{"compound": "crystalline V3TiN4 on amorphous Al2O3 with 4.5 O/nm² between them", "method": "r²SCAN", "remark": "a learned potential made the glass; this method failed its lab check", "gate electrode EWF [eV]": 5.461}
{"compound": "CoOs/a-Al2O3", "method": "r²SCAN", "remark": "a learned potential made the glass; this method failed a lab check: effective work function on HfO₂", "gate electrode EWF [eV]": 4.632}
{"compound": "largely disordered Ti3Cd/a-ZrO2, with 7 O/nm² at the interface", "method": "r²SCAN", "remark": "a learned potential made the glass; this method failed its lab check", "gate electrode EWF [eV]": 3.459}
{"compound": "largely disordered SrW/a-HfO2", "method": "r²SCAN", "remark": "a learned potential made the glass; this method failed its lab check", "gate electrode EWF [eV]": 3.294}
{"compound": "crystalline Hf3Ti/a-Al2O3, with 2 O/nm² at the interface", "method": "r²SCAN", "remark": "a learned potential made the glass; this method failed its lab check", "gate electrode EWF [eV]": 3.725}
{"compound": "crystalline IrTa on amorphous Al2O3", "method": "r²SCAN", "remark": "a learned potential made the glass; this method failed its lab check", "gate electrode EWF [eV]": 4.277}
{"compound": "Pt3Al/a-Al2O3", "method": "r²SCAN", "remark": "a learned potential made the glass; this method failed a lab check: effective work function on HfO₂", "gate electrode EWF [eV]": 4.995}
{"compound": "largely disordered Ba/a-HfSiO4, with 7 O/nm² at the interface", "method": "r²SCAN", "remark": "a learned potential made the glass; this method failed its lab check", "gate electrode EWF [eV]": 3.467}
{"compound": "crystalline Ti3ZrC4/a-HfO2, with 7 O/nm² at the interface", "method": "r²SCAN", "remark": "a learned potential made the glass; this method failed its lab check", "gate electrode EWF [eV]": 3.777}
{"compound": "crystalline HfNb/a-Al2O3, with 7 O/nm² at the interface", "method": "r²SCAN", "remark": "a learned potential made the glass; this method failed its lab check", "gate electrode EWF [eV]": 3.567}
{"compound": "crystalline Ir3Hf/a-ZrO2, with 4.5 O/nm² at the interface", "method": "r²SCAN", "remark": "a learned potential made the glass; this method failed its lab check", "gate electrode EWF [eV]": 4.673}
{"compound": "crystalline Mo3AlN4/a-HfO2, with 2 O/nm² at the interface", "method": "r²SCAN", "remark": "a learned potential made the glass; this method failed its lab check", "gate electrode EWF [eV]": 4.346}
{"compound": "largely disordered LaTc on amorphous Al2O3 with 4.5 O/nm² between them", "method": "r²SCAN", "remark": "a learned potential made the glass; this method failed its lab check", "gate electrode EWF [eV]": 2.979}
{"compound": "crystalline NbRu on amorphous ZrO2 with 4.5 O/nm² between them", "method": "r²SCAN", "remark": "a learned potential made the glass; this method failed its lab check", "gate electrode EWF [eV]": 4.228}
{"compound": "CdPt/a-Al2O3", "method": "r²SCAN", "remark": "a learned potential made the glass; this method failed a lab check: effective work function on HfO₂", "gate electrode EWF [eV]": 4.433}
{"compound": "CoW/a-HfO2", "method": "r²SCAN", "remark": "a learned potential made the glass; this method failed a lab check: effective work function on HfO₂", "gate electrode EWF [eV]": 4.232}
{"compound": "crystalline CdSc/a-HfO2", "method": "r²SCAN", "remark": "a learned potential made the glass; this method failed its lab check", "gate electrode EWF [eV]": 3.446}
{"compound": "W3Cd/a-HfSiO4", "method": "r²SCAN", "remark": "a learned potential made the glass; this method failed a lab check: effective work function on HfO₂", "gate electrode EWF [eV]": 4.025}
{"compound": "Nb3Zr/a-Al2O3", "method": "r²SCAN", "remark": "a learned potential made the glass; this method failed a lab check: effective work function on HfO₂", "gate electrode EWF [eV]": 3.732}
{"compound": "largely disordered Al3Y/a-HfSiO4, with 4.5 O/nm² at the interface", "method": "r²SCAN", "remark": "a learned potential made the glass; this method failed its lab check", "gate electrode EWF [eV]": 3.662}
{"compound": "PbSc/a-HfSiO4", "method": "r²SCAN", "remark": "a learned potential made the glass; this method failed a lab check: effective work function on HfO₂", "gate electrode EWF [eV]": 3.799}
{"compound": "crystalline MoZrC2/a-HfSiO4, with 2 O/nm² at the interface", "method": "r²SCAN", "remark": "a learned potential made the glass; this method failed its lab check", "gate electrode EWF [eV]": 4.060}
{"compound": "crystalline Ir3W/a-HfO2, with 7 O/nm² at the interface", "method": "r²SCAN", "remark": "a learned potential made the glass; this method failed its lab check", "gate electrode EWF [eV]": 5.648}
{"compound": "RuSb on amorphous ZrO2", "method": "r²SCAN", "remark": "a learned potential made the glass; this method failed a lab check: effective work function on HfO₂", "gate electrode EWF [eV]": 4.812}